1. Hf5CN4 in C2/m: PBE shortest center-to-vertex distance in the Hf coordination polyhedron 2.245 Å, maximum distance from Hf to its first-shell neighbors 2.313 Å
2. HfZrO₄ (HZO) in P2₁/m: PBEsol shortest center-to-vertex distance in the Hf coordination polyhedron 2.057 Å, maximum distance from Hf to its first-shell neighbors 2.063 Å
3. HfZrTi2O8 in C2/m: r²SCAN shortest center-to-vertex distance in the Hf coordination polyhedron 2.053 Å, maximum distance from Hf to its first-shell neighbors 2.090 Å
4. HfGeSi₄N₈ in Pm: PBEsol shortest center-to-vertex distance in the Hf coordination polyhedron 1.946 Å, maximum distance from Hf to its first-shell neighbors 2.020 Å